DFT results

| Compound | Symmetry | System | Theory | Result |
|---|---|---|---|---|
| triclinic FeO7P2Zn | P-1 | - | r²SCAN+U | maximum local spin magnetic moment μ_spin within a sphere 3.39 μ_B |
| tetragonal BeF4Pb | I4_1/amd | - | r²SCAN | average electron effective mass 1.70 m_e |
| orthorhombic BaCuO5Tm2 | Pnma | - | r²SCAN | compression modulus 142 GPa |
| monoclinic Br5CaPt | C2/c | - | r²SCAN+rVV10 | density of electronic states at εF 0.10 per eV per atom |
| cubic AlGaNiRu | F-43m | ruthenium-99 Mössbauer spectra | r²SCAN | isomeric shift of ruthenium referred to Ru metal -0.44 mm/s; nuclear quadrupole coupling constant of ruthenium 0.00 mm/s |
| tetragonal Al4Mn2Sc | I4/mmm | - | r²SCAN | mean Sc Bader volume 11.9 Å3; mean Mn Bader volume 15.8 Å3; mean Al Bader volume 16.5 Å3 |
| Hf2ZrRu | P4/mmm | - | r²SCAN | abs(CQ) for Zr 10.0 MHz; highest ν_NQR(Zr) 3.01 MHz; Vzz(Ru) -0.97 ×10²¹ V/m²; EFG asymmetry parameter η at the Ru site 0.00; abs(CQ) for Ru 10.8 MHz; highest ν_NQR(Ru) 3.24 MHz |
| hexagonal HfNiZn | P-62m | - | r²SCAN | ε2 at 3 eV excluding the intraband (Drude) term 15; ε2 at 5 eV excluding the intraband (Drude) term 6.6 |